Computed values

formula  symmetry  method  result
C7H5MnNO5  P21/c  r2SCAN+rVV10  formation enthalpy -0.68 eV atom⁻¹
monoclinic Ca2Ag2Ga  C2/m  r2SCAN meta-GGA  bare conduction-electron plasma energy E_p 3.48 eV; minimum unscreened plasma energy over polarizations 2.61 eV; lowest plasmon energy 10.60 eV; quasi-static Q_LSPR (−ε_1/ε_2) at 633 nm 0.69; total solar absorptance of an opaque surface 31 %; T_lum (film thickness 10 nm) 35 %
tetragonal Rb4AuO4  I4/m  r2SCAN meta-GGA  electron density-of-states effective mass 7.3 m₀; conduction-band effective DOS at room temperature 4.9e+20 per cm³; energy separation to the next conduction band of the same spin 2.72 eV; energy separation to the opposite-spin conduction band minimum 2.64 eV; hole mass 3.6 m₀; effective hole mass for density of states calculations 6.2 m₀
rhombohedral Fe3NiSb12  R-3  r2SCAN meta-GGA  net magnetization 0.00 μB per atom
monoclinic Ga2Te2Se  Cc  r2SCAN+rVV10  CBM effective mass 0.19 m₀
monoclinic Bi3O4F  P2/c  r2SCAN meta-GGA  atomic volume 18.1 Å³/atom
tetragonal Mn2RhPt  P4/mmm  r2SCAN meta-GGA  average QTAIM atomic volume of Mn 10.4 Å^3; average QTAIM atomic volume of Rh 16.7 Å^3; average QTAIM atomic volume of Pt 19.3 Å^3
Gd3Ag3GeSi2  P-62m  HSE06 hybrid DFT  calculated E_g 0.00 eV
monoclinic La4RuAg2  C2/m  r2SCAN meta-GGA  elastic tensor component C44 11.5 GPa; elastic tensor component C55 16.2 GPa; elastic tensor component C66 23.4 GPa; elastic tensor component C15 -11.1 GPa; elastic tensor component C25 -3.1 GPa; elastic tensor component C35 -5.2 GPa
trigonal Mg6Ir2Au  P-3m1  r2SCAN meta-GGA  imaginary part of the dielectric constant due to interband transitions at 3 eV 13; imaginary part of the dielectric constant due to interband transitions at 5 eV 4.0
hexagonal SrMg6Au4  P-6m2  r2SCAN meta-GGA  distance between the nearest magnesium and gold atoms 2.74 Å; distance between the nearest strontium and gold atoms 3.46 Å
Li2TlYBr6  R3  r2SCAN+rVV10  distance between the nearest lithium and bromine atoms 2.67 Å; distance between the nearest yttrium and bromine atoms 2.80 Å; distance between the nearest thallium and bromine atoms 3.16 Å
Hf2GeSi  Amm2  r2SCAN meta-GGA  EFG tensor eigenvalue V_zz for Ge -5.22 ×10²¹ V/m²; η_Q(Ge) 0.15; modulus of the germanium nuclear quadrupole coupling e²Qq/h 24.8 MHz; highest nuclear quadrupole resonance frequency of germanium 4.12 MHz; EFG tensor eigenvalue V_zz for Si -2.24 ×10²¹ V/m²; η_Q(Si) 0.25
wurtzite HgTe  -  r2SCAN+rVV10  EFG tensor eigenvalue V_zz for Te 1.08 ×10²¹ V/m²; η_Q(Te) 0.00
triclinic C22H30N2O12  P-1  r2SCAN+rVV10  formation enthalpy -0.48 eV atom⁻¹
orthorhombic NaAlH4  Cmcm  r2SCAN shifted to the HSE06 gap  photon energy hν at the 1 per micron onset of direct absorption 6.49 eV; calculated offset of the absorption onset above the band gap 0.46 eV; photon energy hν at the 10 per micron onset of direct absorption 6.66 eV; direct contribution to the absorption coefficient at 589 nm 0.00 per μm; ideal solar cell efficiency η (thickness L = 0.5 μm, direct absorption) 0.0 %